First-principles data

| Crystal | System | Method | Remark | Result |
|---|---|---|---|---|
| the reaction CH3CH2OH* → CH3CH2O* + H* on Mo(110) precovered with 1.1 PhMe per nm² | 1.75 nm² cell | harmonic transition-state theory on optB88-vdW//rev-vdW-DF2 | the same calculation in rev-vdW-DF2 missed its lab check on clean surfaces' barriers; any barrier to entering the layer is left out | log10 of the probability of reaction per impinging gas molecule at 300 °C, provided the layer does not block it 0.0 |
| Al(CH3)2Cl* dissociating to Al(CH3)Cl* + CH3* on Al/Ni-terminated NiAl(110) carrying 1.2 preadsorbed iPr-dad per square nanometre | 1.64 nm² cell, iPr-dad: 1,4-diisopropyl-1,4-diazabutadiene | harmonic transition-state theory on RPBE//rev-vdW-DF2 | may be too fast, as any rise to the separated fragments isn't counted | log10 of the probability of reaction per impinging gas molecule at 300 °C, provided the layer does not block it -10.9 |
| reaction AlH3(N(CH3)3)* → AlH2(N(CH3)3)* + H* on Al/Rh-terminated RhAl(110) precovered with 15.8 Rh per nm² | 1.01 nm² cell | harmonic transition-state theory on rev-vdW-DF2 | this method missed its lab check on clean surfaces' barriers; may be too fast, as any rise to the separated fragments isn't counted | log10 of the reactive sticking coefficient at 300 °C 0.0 |
| the reaction AlH3(N(CH3)3)* → AlH2(N(CH3)3)* + H* on Rh(111) precovered with 1.9 acac per nm² | 1.57 nm² cell, acac: acetylacetonate | harmonic transition-state theory on RPBE//rev-vdW-DF2 | may be too fast, as any rise to the separated fragments isn't counted | log10 of the probability of reaction per impinging gas molecule at 300 °C, provided the layer does not block it 0.0 |
| reaction AlH3(N(CH3)3)* → AlH2(N(CH3)3)* + H* on Al-terminated Al3Ti(110) precovered with 15.0 F per nm² | 1.4 nm² cell | harmonic transition-state theory on r²SCAN+rVV10//rev-vdW-DF2 | the same calculation in rev-vdW-DF2 missed its lab check on clean surfaces' barriers; the layer has a lower arrangement that the search missed; the barrier may be far too high, as the path may not begin at the reactant's lowest pose; the surface itself rearranges; counts from the reactant's rearranged layer; the top may be too high, as its layer is in a higher form than the reactant's; may include a further rebuilding of the surface; any barrier to entering the layer is left out; may be too fast, as any rise to the separated fragments isn't counted | log10 of the probability of reaction per impinging gas molecule at 300 °C, provided the layer does not block it -7.9 |
| reaction Ir(cod)(Cp)* → Ir(cod)* + (Cp)* on Ir(111) precovered with 7.4 O per nm² | 1.61 nm² cell, cod: 1,5-cyclooctadiene | harmonic transition-state theory on optB88-vdW//rev-vdW-DF2 | the same calculation in rev-vdW-DF2 missed its lab check on clean surfaces' barriers; any barrier to entering the layer is left out; DFT didn't follow the whole path; may be too fast, as any rise to the separated fragments isn't counted | log10 of the probability of reaction per impinging gas molecule at 300 °C, provided the layer does not block it -4.4 |
| the reaction Ru(cymene)(tmm)* → Ru(CH2C(CH)CH2)(cymene)* + H* on Ru(0001) precovered with 7.5 O per nm² | 1.59 nm² cell, cymene: p-cymene, tmm: trimethylenemethane | harmonic transition-state theory on rev-vdW-DF2 | this method missed its lab check on clean surfaces' barriers; any barrier to entering the layer is left out; may be too fast, as any rise to the separated fragments isn't counted | log10 of the probability of reaction per impinging gas molecule at 300 °C, provided the layer does not block it 0.0 |
| dissociation of Si3H8* into SiH3SiH2* and SiH3* on the Si-terminated Mo3Si(110) slab precovered by CO at 3.0 per nm² | 1.35 nm² cell | harmonic transition-state theory on r²SCAN+rVV10//rev-vdW-DF2 | the same calculation in rev-vdW-DF2 missed its lab check on clean surfaces' barriers | log10 of the probability of reaction per impinging gas molecule at 300 °C, provided the layer does not block it 0.0 |
| the reaction SiH3N(CH3)2* → N(CH3)2* + SiH3* on Si-terminated tetragonal WSi2(112) precovered with 14.5 F per nm² | 1.24 nm² cell | harmonic transition-state theory on RPBE//rev-vdW-DF2 | the layer has a lower arrangement that the search missed; the barrier may be too high, as the path starts above the reactants' lowest state; the surface itself rearranges; the layer rearranges into a higher form than its reference, and a lower one may exist; may include a further rebuilding of the surface; may be too fast, as any rise to the separated fragments isn't counted | log10 of the probability of reaction per impinging gas molecule at 300 °C, provided the layer does not block it -41.0 |
| elementary step SiHCl3(ads) → SiCl3(ads) + H(ads) on CO-precovered (5.7 nm⁻²) δ-Ni2Si(100) with Ni termination, indexed in the b < a < c setting | 1.05 nm² cell | harmonic transition-state theory on optB88-vdW//rev-vdW-DF2 | the same calculation in rev-vdW-DF2 missed its lab check on clean surfaces' barriers; the layer rearranges into a higher form than its reference, and a lower one may exist; may be too fast, as any rise to the separated fragments isn't counted | log10 of the probability of reaction per impinging gas molecule at 300 °C, provided the layer does not block it 0.0 |
| CoH(PF3)4* → CoH(PF3)3* + PF3* step on a mixed Co/Si-terminated CoSi(100) slab carrying 5.1 co-adsorbed CH3 per nm² | 1.56 nm² cell | harmonic transition-state theory on RPBE//rev-vdW-DF2 | only an estimate, as no saddle converged; may be too fast, as any rise to the separated fragments isn't counted | log10 of the probability of reaction per impinging gas molecule at 300 °C, provided the layer does not block it -37.1 |
| the reaction SiH3CH3* → SiH2CH3* + H* on Si-terminated tetragonal MoSi2(112) precovered with 12.1 O per nm² | 1.24 nm² cell | harmonic transition-state theory on rev-vdW-DF2 | this method missed its lab check on clean surfaces' barriers; the layer has a lower arrangement that the search missed; the surface itself rearranges; may include a further rebuilding of the surface | log10 of the probability of reaction per impinging gas molecule at 300 °C, provided the layer does not block it -9.8 |
| SiH3Cl* dissociation into SiH2Cl* and H* on Si-terminated TaSi2(10-12) with 7.9 preadsorbed Br atoms per nm² | 1.53 nm² cell | harmonic transition-state theory on optB88-vdW//rev-vdW-DF2 | the same calculation in rev-vdW-DF2 missed its lab check on clean surfaces' barriers; the layer has a lower arrangement that the search missed; the surface itself rearranges; may include a further rebuilding of the surface | log10 of the probability of reaction per impinging gas molecule at 300 °C, provided the layer does not block it -12.5 |
| reaction Ni(acac)2* → Ni(acac)* + acac* on Ni/Si-terminated NiSi(111) precovered with 2.6 N(CH3)2 per nm² | 1.54 nm² cell, acac: acetylacetonate | harmonic transition-state theory on RPBE//rev-vdW-DF2 | the layer rearranges into a higher form than its reference, and a lower one may exist; a lower path may have been missed; any barrier to entering the layer is left out; may be too fast, as any rise to the separated fragments isn't counted; DFT didn't follow the whole path | log10 of the probability of reaction per impinging gas molecule at 300 °C, provided the layer does not block it -27.3 |
| elementary step SiHCl3* → SiCl3* + H* on the Si-terminated (111) surface of CoSi2 at a preadsorbed Si coverage of 16.1 nm⁻² | 1.12 nm² cell | harmonic transition-state theory on RPBE//rev-vdW-DF2 | may be too fast, as any rise to the separated fragments isn't counted | log10 of the reactive sticking coefficient at 300 °C -12.5 |
| the reaction Ru(EtCp)2* → Ru(cyclo[C(CH2CH2)CHCHCHCH])(EtCp)* + H* on Al/Ru-terminated RuAl(110) | - | harmonic transition-state theory on RPBE//rev-vdW-DF2 | - | log10 of the reactive sticking coefficient at 300 °C -17.6 |
| reaction Al(CH3CH(CH2)CH3)3* → Al(CH3CH(CH2)CH3)2* + CH3CH(CH2)CH3* on Al-terminated θ-CuAl2(001) precovered with 7.1 Cl per nm² | 1.83 nm² cell | harmonic transition-state theory on RPBE//rev-vdW-DF2 | the surface itself rearranges; the layer rearranges into a higher form than its reference, and a lower one may exist; any barrier to entering the layer is left out; may be too fast, as any rise to the separated fragments isn't counted | log10 of the probability of reaction per impinging gas molecule at 300 °C, provided the layer does not block it -32.1 |
| decomposition of SiH3N(CH3)2* to N(CH3)2* + SiH3* on C54-structured TiSi2(111) with Si termination and a precoverage of 5.9 I/nm² | 1.36 nm² cell | harmonic transition-state theory on RPBE//rev-vdW-DF2 | the layer has a lower arrangement that the search missed; the surface itself rearranges; any barrier to entering the layer is left out; may be too fast, as any rise to the separated fragments isn't counted | log10 of the probability of reaction per impinging gas molecule at 300 °C, provided the layer does not block it -24.1 |
| decomposition of surface-bound SiH2Cl2 to surface-bound SiHCl2 and H on Si-terminated PtSi(011) (b < a < c) bearing an Pt precoverage of 17.7 per nm² | 1.58 nm² cell | harmonic transition-state theory on RPBE//rev-vdW-DF2 | - | log10 of the reactive sticking coefficient at 300 °C -6.8 |
| reaction ScCp3* → Sc(cyclo[CCHCHCHCH])Cp2* + H* on Al/Sc-terminated Al3Sc(111) precovered with 10.3 Sc per nm² | 2.03 nm² cell | harmonic transition-state theory on optB88-vdW//rev-vdW-DF2 | the same calculation in rev-vdW-DF2 missed its lab check on clean surfaces' barriers; the barrier may be far too high, as the top wasn't joined to the reactant; no saddle, as the path falls straight to the products; may be too fast, as any rise to the separated fragments isn't counted; further bonds break past the saddle | log10 of the reactive sticking coefficient at 300 °C 0.0 |
| the reaction Si3H8* → SiH3SiHSiH3* + H* on Si-terminated IrSi(011) (axes b < a < c) precovered with 8.9 Cl per nm² | 1.57 nm² cell | harmonic transition-state theory on optB88-vdW//rev-vdW-DF2 | the same calculation in rev-vdW-DF2 missed its lab check on clean surfaces' barriers; any barrier to entering the layer is left out | log10 of the probability of reaction per impinging gas molecule at 300 °C, provided the layer does not block it -8.4 |